| compound | space group | system | method | remark | result |
|---|---|---|---|---|---|
| HfSi5N8 | I-4 | +3% biaxial strain in the (001) plane | DFT-PBEsol | - | energy relative to the unstrained cell 15.68 meV/atom; mean in-plane stress, positive in tension 8.342 GPa |
| tetragonal zirconium molybdenum germanide Zr₂MoGe₂ | #127 | - | PET-OMAD-S (machine-learned potential) | - | volume 17.4 Å³/atom |
| rhombohedral zirconium chromium nitride Zr₄CrN₅ | #166 | uniaxial strain ∥ [0001]: +3.6%, transverse dimensions constant | TASK | - | density of states within about 0.2 eV of the Fermi level 0.331 states/eV per atom; spin polarisation near the Fermi level 4.48 %; largest spin moment on one atom 2.951 μB |
| monoclinic Y₂Ir₆Al intermetallic | #12 | - | MACE-MPA-0 (machine-learned potential) | - | shear modulus (Hill average) 60.74 GPa; Young's modulus (Hill average) 162.3 GPa; Poisson's ratio (Hill average) 0.336; longitudinal speed of sound in a polycrystal 4.180 km/s; transverse speed of sound in a polycrystal 2.077 km/s; elastic Debye temperature 265.8 K |
| hexagonal zirconium germanide ZrGe | #194 | starting from the wurtzite structure | DFT-PBEsol | - | volume 24.5 Å³/atom |
| monoclinic SiGe₅O₁₂ | #8 | at p = 6 GPa | DFT-r2SCAN | - | calculated band gap 4.27 eV |
| monoclinic AgLa₂Sb₂O | #12 | - | DFT-PBEsol | - | mean distance from the Sb site to its 2 nearest neighbours 2.789 Å |
| LuMoN3 | Ama2 | - | DFT-HSE06 | - | onset of strong absorption (10 per μm) 2.760 eV; reflectance at 589 nm 25.84 %; refractive index at 589 nm 3.068; extinction coefficient at 589 nm 0.000; refractive index at 193 nm 2.560; extinction coefficient at 193 nm 1.747 |
| monoclinic C₄H₆N₆O₃ | #15 | at p = 2 GPa | DD-RSH-CAM | - | calculated smallest direct gap 5.282 eV |
| tetragonal SnPd₂Cu intermetallic | #123 | - | DFT-r2SCAN | - | bulk modulus 156 GPa |
| GaSc2N3 | Cmcm | +1.5% biaxial strain in the (100) plane | BEEF-vdW | - | calculated smallest direct gap 1.567 eV |
| orthorhombic AlIn₅As₄Sb₂ | #25 | under +5.4% shear between [010] and [100] | MACE-MPA-0+D3(BJ) (machine-learned potential) | - | energy relative to the unstrained cell 2.944 meV/atom; shear stress 0.593 GPa |
| monoclinic SrAuAg intermetallic | #12 | - | OFR2 | - | density of states within about 0.2 eV of the Fermi level 0.322 states/eV per atom |
| Ir2Sn2SeS | Pc | -1.2% biaxial strain in the (010) plane | DFT-HSE06 | - | volume 19.0 Å³/atom |
| CF4 | C2/c | - | r2SCAN+D3(BJ) | - | shortest distance from F to its first shell of neighbours 1.324 Å; longest distance from F to its first shell of neighbours 1.324 Å |
| monoclinic PtSnS₂Te₂ | #10 | - | rev-vdW-DF2 | doubtful: it relaxed to a cell whose proportions differ from the given one's by over 8% | volume 25.0 Å³/atom |
| monoclinic ZnCdGeO₄ | #10 | - | MACE-MPA-0 (machine-learned potential) | - | bulk modulus 154 GPa |
| C3H6N8 | P-1 | at 4 GPa | HSE06+D3(BJ) | doubtful | hole mass (harmonic mean over directions) 2.870 m_e |
| C3H9ClSi | P21/m | +1% biaxial strain in the (100) plane | HSE06+D3 | - | calculated smallest direct gap 7.215 eV; energy relative to the unstrained cell -0.050 meV/atom; mean in-plane stress, positive in tension 0.176 GPa |
| monoclinic lanthanum gold telluride LaAuTe₂ | #7 | - | DFT-r2SCAN | - | formation energy -1.09 eV/atom |
| orthorhombic cesium uranium oxide Cs₂UO₄ | #65 | - | MS-PBEl | - | hole mass (harmonic mean over directions) 2.772 m_e |
| BaAgAlH6 | F-43m | - | DFT-PBEsol | - | volume 12.5 Å³/atom |
| tetragonal barium chromium sulfide BaCrS₂ | #129 | AFM ↑↑↓↓ | DFT-HSE06 | - | net magnetic moment 0.00 μB/atom |
| orthorhombic hafnium titanium palladium antimonide HfTi₂Pd₄Sb₄ | #40 | - | DFT-HSE06 | - | volume 21.3 Å³/atom |